First-principles data

Task: estimate the DFT-LDA result for Na substituting for Se (site 2 of 2) in epsilon-InSe (space group P-6m2) (1 in 16).
Answer: theoretical ε(lowest unoccupied) − ε(highest occupied) 0.000 eV

Task: estimate the HSE06 hybrid DFT result for a (010) slab of BeZnSe2 (space group Pmn2_1, orthorhombic) (thickness t = 7.6 Å).
Answer: theoretical bandgap energy 3.57 eV

Task: estimate the PET-OMAD-S (machine-learned potential) result for NbRhPtPd (space group I-4m2, tetragonal).
Answer: K_0 241 GPa

Task: estimate the SevenNet-l3i5 (machine-learned potential) result for Ba8GaFe3Se4 (space group Cm, monoclinic) (remark: doubtful: it relaxed to a cell whose proportions differ from the given one's by over 8%).
Answer: highest Γ-point phonon frequency of the simulation cell 385.4 cm-1

Task: estimate the SevenNet-l3i5 (machine-learned potential) result for W3Ga (space group Pm-3n, cubic).
Answer: enthalpy of formation 0.08 eV/atom

Task: estimate the MACE-MPA-0+D3(BJ) (machine-learned potential) result for Te-site I (I_{Te}) in Ca4BiTe2Br (space group I4/mmm, tetragonal) (1/10 substitution).
Answer: substitution energy 0.26 eV

Q: What does r2SCAN+SOC give for the neutral Nb vacancy (V_{Nb}) (site 1 of 2) in ZrNb3N4 (space group P-6m2, hexagonal) (32-atom host supercell)?
A: The N(E) within ~0.4 eV of E_F is 0.293 states/eV per atom.

Q: What does r2SCAN meta-GGA give for a (10-10) slab of Ba2Cu6P3 (space group P-62m, hexagonal) (thickness t = 13.3 Å)?
A: The mean nearest-neighbor separation is 2.460 angstrom, the slab thickness between the outermost nuclei is 11.23 angstrom and the shortest nearest-neighbor distance is 2.251 angstrom.

Task: estimate the PBEsol+DMFT result for a (110)-oriented film of Hf2MnRh (thickness ≈ 9 Å).
Answer: max. long-lived d moment (PM state) 2.387 Bohr magnetons and largest unscreened (instantaneous) d-shell local moment 2.860 Bohr magnetons

Task: estimate the HSE06 hybrid DFT result for the (11-20) surface of RuTlF6 (space group R-3m) (11.6 Å film).
Answer: IP 9.43 eV

Q: What does SG4 give for a (100) slab of Mg5HfAu6 (space group C2/m, monoclinic) (thickness t = 7.0 Å)?
A: The workfunction is 3.99 eV.

Q: What does r2SCAN meta-GGA give for B20 TcSi?
A: The a-axis lattice constant is 4.745 angstrom.
In the lab, it shows a = 4.755 Å (FeSi type).

Task: estimate the r2SCAN meta-GGA result for a (11-20) slab of Co3CuAl2 (space group P3m1, trigonal) (thickness t = 6.5 Å).
Answer: magnetic moment per atom 0.86 Bohr magnetons per atom

Q: What does HSE06 hybrid DFT give for the (001) surface of TaNi (space group P4/nmm) (17.3 Å film)?
A: The workfunction is 4.64 eV.

Task: estimate the vdW-DF-cx result for O-site Cl (Cl_{O}) in Sr3CaIrO6 (space group R-3c, rhombohedral) (1/24 substitution) (remark: doubtful: it includes the strain energy of another functional's geometry).
Answer: substitution energy 1.90 eV

Task: estimate the DFT-LDA result for Ti-site vanadium in δ′-Ti2N (25% V substitution).
Answer: N(E) within ~0.4 eV of E_F 0.577 states/eV per atom